DFT results

## InGaZnO₄ (amorphous), O atom (bonded to 2 In and 2 Zn at 1.99 to 2.20 Å), no defects, quench #2
HSE06 on r2SCAN geometries results
remark: such values missed their lab check; a learned potential made the glass
¹⁷O C_Q: 2.99 MHz